Calculated properties

We ran DFT-PBEsol on the band of the Si-O stretch of OH bonded to Si (mixed with the bend of OH bonded to Si; motion of the slab's own bonds; the lower in wavenumber of 2 such; one mode per cell) at the reacting site after the step Hf-O-H* + SiMe3(NMe2) → Hf-O-SiMe3* + HNMe2 (earlier: HfCl4 binds at O-H and loses Cl as HCl, then H2O replaces the grafted group's Cl with OH, releasing HCl (three times)) on α-cristobalite SiO2(101) with 4.9 single silanols per nm² (1.6 nm² cell) (remark: such values missed their lab check in r2SCAN+rVV10; another conformer than in r2SCAN+rVV10; the product may have lower forms) and found that its harmonic wavenumber is 892 cm-1.